gas-phase reaction CH3CH2OH + cyclo[OSiH2OSiH2] → CH3CH2OSiH2OSiH2OH, second reactant: a molecular model of a siloxane ring of two Si; surface modeled: silica | CCSD(T)//ωB97X-D3(BJ) (remark: not checked against measurements) | enthalpy of reaction at 298 K: -130.9 kJ/mol
an interstitial O2 molecule in amorphous In-Zn oxide (In:Zn = 5:1), at a site beside a void where it rests at charge 0 as a triplet O2 molecule, with O bonded to no metal, and O bonded to no metal, Fermi level at the conduction band minimum, against O2 gas | DFT-HSE06 (remark: a learned potential made the glass; not checked against measurements, and a related check on crystals missed; without dispersion; one site in one model) | defect formation energy E^f[X^q] for q = 0: 1.53 eV | defect formation energy E^f[X^q] for q = -1: 1.42 eV | defect formation energy E^f[X^q] for q = -2: 1.42 eV
the gas-phase dissociative ionization e⁻ + Al(C5Me5)Me2 → Al(C5Me5)Me⁺ + CH3 + 2 e⁻ | PBE0-D3(BJ)//ωB97X-D3(BJ) (remark: not checked against measurements) | thermochemical threshold E<sub>th</sub>(0 K): 7.74 eV
pseudomorphic Os on bare WC(0001), ending in W, 3 monolayers | r2SCAN+rVV10 | workfunction: 5.18 eV | minimum interatomic distance between the first monolayer and substrate W: 2.76 angstrom | net atomic charge from Bader analysis, per first-layer atom: -0.37 e | layer-resolved Hirshfeld spin moment per atom of the top layer, absolute value: 0.00 μ_B | top-layer ε<sub>d</sub> relative to E<sub>F</sub>: -1.61 eV
cleavage of the CH<sub>2</sub>–CH bond in gas-phase C<sub>2</sub>H<sub>3</sub>, parent molecule: vinyl radical | ωB97M-V//ωB97X-D3(BJ) (remark: not checked against measurements) | 0 K bond dissociation energy: 7.05 eV
α-quartz silicon dioxide in P3<sub>2</sub>21, trigonal, B incorporated on the Si sublattice (B<sub>Si</sub>), net spin moment: 2 μB for charge +1, 1 μB for charge 0, metastable defect configuration for charge +1 | DFT-r2SCAN (remark: the same atoms are lower as another defect; one charge would lose its carrier to a band; such energies were too low in their lab check) | vertical emission energy for radiative electron capture at charge state +1: 6.09 eV | E<sub>opt</sub> (vertical), hole photoionization to the valence band from charge +1: 0.52 eV
the reaction cyclo[CH(SiI2)CHCHCHCH]* → (Cp)* + SiI2* on Co/Si-terminated CoSi(100) | harmonic transition-state theory on RPBE//rev-vdW-DF2 (remark: a bond is so stretched that an adsorbate may be little more than its pieces; the barrier may be far too high, as the path may not begin at the reactant's lowest pose) | log10 of the forward rate constant in s⁻¹ at 200 °C: 6.0 | log10 of the forward rate constant in s⁻¹ at 300 °C: 7.3 | log10 of the forward rate constant in s⁻¹ at 400 °C: 8.3
SiO2 on Si(001), O atom (bonded to 2 Si at 1.61 to 1.64 Å with an angle of 152°; 2.1 Å from the defect's centre; 0.9 Å into the amorphous SiO2 from the interface) at an O vacancy (charge 0; 0.3 Å into the Si from the interface) in a stack | r2SCAN ΔSCF on HSE06 geometries (remark: atoms' shifts narrowly missed their lab check; one small model of the interface) | O 1s BE shift (reference: mean peak position inside the amorphous SiO<sub>2</sub>, defect absent): -1.00 eV
SiH<sub>2</sub>I<sub>2</sub>(ads) → SiH<sub>2</sub>I(ads) + I(ads) on the Cu(111) surface | optB88-vdW//rev-vdW-DF2 (remark: the same calculation in rev-vdW-DF2 missed its lab check; an adsorbate has partly split; it probably has a faster way to split) | E<sub>TS</sub> − E<sub>IS</sub>, with the adsorbed reactant as initial state: 0.02 eV
CsCl-type ruthenium aluminide, Sc incorporated on the Al sublattice (Sc<sub>Al</sub>) | DFT-PBEsol (remark: not checked against measurements) | hydrostatic strain-induced shift in formation energy at ΔV/V = -1.5%: 117 meV | hydrostatic strain-induced shift in formation energy at ΔV/V = +1.5%: -114 meV | formation energy relative to the unstrained crystal at -2% biaxial strain in the (001) plane: 171 meV | formation energy relative to the unstrained crystal at +2% biaxial strain in the (001) plane: -150 meV | ΔE^f (σ ∥ [100], ε = -1%): 28 meV | ΔE^f (σ ∥ [100], ε = +1%): -26 meV
Si(110) slab with H atoms on the remaining surface sites, band of the bend of SiH bonded to three Si (6 modes per cell) at the reacting site after the step SiHCl3(g) → SiHCl2* + Cl* (at two bonded surface atoms (bare Si and bare Si)), cell covering 1.3 square nanometres | DFT-PBEsol (remark: the product may have lower forms) | mean harmonic wavenumber weighted by IR intensity: 590 cm^-1
OH⁻ formation from HfO(OH) by gas-phase DEA with loss of neutral HfO | B2GP-PLYP-D3(BJ)//ωB97X-D3(BJ) (remark: not checked against measurements) | thermochemical threshold E<sub>th</sub>(0 K): 2.96 eV